Calculated properties

PBEsol (partly with r²SCAN force constants) + T-matrix predicts that Ta in an interstitial position in aluminum nitride (defect charge of +5) (remark: not checked against measurements; the defect's scattering is probably a little low; a charged defect's resonance can depend on the cell's size) has a frequency of the lowest phonon-scattering resonance, sharp or broad, determined from scattering phase shifts of 2.5 THz.

DFT-r2SCAN predicts that interstitial He diffusion in tantalum carbide (space group Fm-3m, #225) (He surrounded by 2 C and 2 Ta at the rate-determining saddle point for three-dimensional diffusion) has a net Bader charge of helium of -0.12 e and a He Bader volume of 3.2 Å^3.

LAK on r²SCAN geometries predicts that an O atom (bonded to 1 In and 2 Ga; 3.22 Å from the defect) at an O vacancy with one H 2.1 Å away (charge -1; as H on metal; the missing O was bonded to 1 In and 2 Ga; the metals nearest to the vacant site are Ga at 1.6 Å, Ga at 1.6 Å, In at 2.3 Å, Ga at 3.5 Å and Ga at 3.8 Å) in amorphous mixed oxide of indium, gallium and zinc in the atomic proportions 2:3:1 (remark: such values missed their lab check; a learned potential made the glass; metals trap two of the electrons, and in HSE06 such forms are almost never as stable as charge +1) has a ¹⁷O NMR quadrupolar coupling parameter C_Q of 5.85 MHz.

r²SCAN+rVV10 predicts that a cluster of 5 zinc atoms on the ruthenium (0001) surface with a quarter monolayer of oxygen ordered (2×2) in hcp hollow sites (without surface reaction) (remark: this method missed its lab check; a larger cell may hold a lower, longer shape; rests on an intact structure that is metastable against reacting with the surface; the slab's magnetism may be an artefact) has a relative energy of the upright or heaped isomer with respect to the flat-lying isomer of 0.73 eV.

DFT-r2SCAN predicts that a Sn dopant on an In site adjacent to a native O interstitial in c-indium oxide (charge +1, C1 symmetry, local vibrational mode: the only one found about its light atoms, mainly a stretch of O-O) (remark: its lab check passed, but had no case like this) has a wave number within the harmonic approximation of 931 cm^-1, a harmonic LVM frequency with the defect's ¹⁶O replaced by ¹⁸O of 905 cm^-1 and a harmonic wavenumber after ¹⁶O → ¹⁸O isotope substitution at an O site 1.48 Å from the defect O atom of 906 cm^-1.

DFT-HSE06 predicts that Ge on Al's site next to Ge on Al's site in α-Al2O3 (space group R-3c) (charge -1, spin 1/2, about C1 symmetry, nucleus: O with 3 Al at 1.83 to 1.94 Å and 1 Ge at 2.05 Å, 2.05 Å from the atom with the most spin) (remark: this charge is never the stable one) has an isotropic hyperfine parameter a for ¹⁷O of -130 MHz, an anisotropic ¹⁷O hyperfine coupling constant b (A∥ = a + 2b) of -20.4 MHz, a quadrupolar coupling constant χ of oxygen-17 of 2.40 MHz, a η of 0.41, an atomic spin population (Voronoi partitioning) of 0.125 electrons and an integrated s spin density inside the atomic PAW sphere of 0.015 electrons.

harmonic transition-state theory on rev-vdW-DF2 gives MoF6* → MoF5* + F* on Mo(321) already carrying 5.4 × 10¹⁴ Si adatoms/cm² (slab cell with a surface area of 1.11 nm²) (remark: this method missed its lab check on clean surfaces' barriers; may be too fast, as any rise to the separated fragments isn't counted; further bonds break past the saddle) a log10 of the forward rate constant in s⁻¹ at 200 °C of 8.9, a log10 of the forward rate constant in s⁻¹ at 300 °C of 9.6, a log10 of the forward rate constant in s⁻¹ at 400 °C of 10.0 and a log10 of the reactive sticking probability at 300 °C of 0.0.

DFT-HSE06 gives a Sr dopant on a Hf site adjacent to a Ta dopant on a Hf site in monoclinic hafnium oxide (space group P21/c, #14) (charge -2, spin 1/2, about C1 symmetry, nucleus: O with 3 Hf at 2.06 to 2.33 Å and 1 Ta at 2.29 Å, 2.29 Å from the atom with the most spin) an oxygen-17 hyperfine interaction tensor eigenvalue closest to zero of 2.08 MHz, a ¹⁷O A-tensor eigenvalue of intermediate magnitude of 4.36 MHz, a principal component of A(¹⁷O) with the largest absolute value of -7.31 MHz and a core-polarisation term of the isotropic ¹⁷O HFCC of 1.17 MHz.

binary-encounter-Bethe (BEB) theory on G0W0 levels//ωB97X-D3(BJ) predicts that gaseous Ni(CO)3(PH3) (name: tricarbonyl(phosphine)nickel) (remark: not checked against measurements) has a total electron-impact ionization cross section Q_ion(8 eV) of 0.00113 Å², a total electron-impact ionization cross section Q_ion(10 eV) of 0.476 Å², a total electron-impact ionization cross section Q_ion(12 eV) of 1.05 Å², a total electron-impact ionization cross section Q_ion(15 eV) of 2.04 Å², a total electron-impact ionization cross section Q_ion(20 eV) of 5.17 Å² and a total electron-impact ionization cross section Q_ion(30 eV) of 10.5 Å².

a collision-limit estimate on CCSD(T)//PBE0-D3(BJ) gives the gas-phase reaction Cu(acac)(CNMe) → Cu(acac) + CNMe (CNMe: methyl isocyanide, acac: acetylacetonato) (remark: not checked against measurements) a log10 k∞ (s⁻¹), upper bound, 200 °C of -2.0, a log10 k∞ (s⁻¹), upper bound, 300 °C of 1.4 and a log10 k∞ (s⁻¹), upper bound, 400 °C of 3.7.

ωB97M-V/SMD//B3LYP-D4 gives Ge–Ge bond cleavage by water in the Ge cluster model Ge(GeH3)(OH)2-GeH3 in the aqueous phase (microsolvated with 1 extra H2O, in neat H2O, adduct-free direct route) (remark: this method missed its lab check; the change with temperature is unreliable; ωB97M-V's barriers for Ge and SiGe are far above those from measured etch rates) an activation free energy at 80 °C (largest rise from the reactants or any earlier minimum) of 161.0 kJ/mol, a log₁₀(k_TST/s⁻¹) per bond (pure H₂O, 80 °C) of -10.9, an activation free energy at 160 °C (largest rise from the reactants or any earlier minimum) of 172.1 kJ/mol and a log₁₀(k_TST/s⁻¹) per bond (pure H₂O, 160 °C) of -7.8.

RPBE on rescaled r²SCAN geometries gives the V_B–F complex in titanium diboride (space group P6/mmm, #191) (F coordination: 3 Ti + 4 B, incl. E_f of the B vacancy, μ_F from F2(g), μ_B from elemental B) (remark: not checked against measurements) a heat of solution without zero-point correction of 3.88 eV and a ZPE-corrected solution energy (ZPE from r2SCAN) of 3.94 eV.